Computed values

We ran DFT (r2SCAN) on Tb4Rh7Sb6 in Im-3m and found that its superconducting gap without 4f moments is 0.097 meV, its London penetration depth without 4f moments is 93 nm, its coherence length without 4f moments is 480 nm, its Sommerfeld coefficient with phonon enhancement is 27 mJ/(K² mol of formula units), its states of both spins at Fermi level is 0.47 per eV per atom and its plasma energy is 2.6 eV. When HoPdSn in Pnma is calculated with DFT (r2SCAN), the superconducting gap without 4f moments is 0.059 meV, the London penetration depth without 4f moments is 61 nm, the coherence length without 4f moments is 1300 nm, the Sommerfeld coefficient with phonon enhancement is 4.2 mJ/(K² mol of formula units), the states of both spins at Fermi level is 0.41 per eV per atom and the plasma energy is 3.9 eV. When Ho2Mo2C3 in C2/m is calculated with DFT (r2SCAN), the superconducting gap without 4f moments is 0.20 meV, the gap spread without 4f moments is 70 %, the London penetration depth without 4f moments is 92 nm, the coherence length without 4f moments is 210 nm, the Sommerfeld coefficient with phonon enhancement is 10 mJ/(K² mol of formula units) and the states of both spins at Fermi level is 0.42 per eV per atom. We ran DFT (r2SCAN) on Ho4Rh7Ge6 in Im-3m and found that its superconducting gap without 4f moments is 0.018 meV, its London penetration depth without 4f moments is 80 nm, its coherence length without 4f moments is 2700 nm, its Sommerfeld coefficient with phonon enhancement is 30 mJ/(K² mol of formula units), its states of both spins at Fermi level is 0.54 per eV per atom and its plasma energy is 2.9 eV. When DyNi2B2C in I4/mmm is calculated with DFT (r2SCAN), the superconducting gap without 4f moments is 1.1 meV, the gap spread without 4f moments is 120 %, the London penetration depth without 4f moments is 54 nm, the coherence length without 4f moments is 46 nm, the Sommerfeld coefficient with phonon enhancement is 14 mJ/(K² mol of formula units) and the states of both spins at Fermi level is 0.60 per eV per atom. We ran DFT (r2SCAN) on SmPtAl in Pnma and found that its superconducting gap without 4f moments is 0.18 meV, its gap spread without 4f moments is 30 %, its London penetration depth without 4f moments is 74 nm, its coherence length without 4f moments is 280 nm, its Sommerfeld coefficient with phonon enhancement is 6.6 mJ/(K² mol of formula units) and its states of both spins at Fermi level is 0.60 per eV per atom.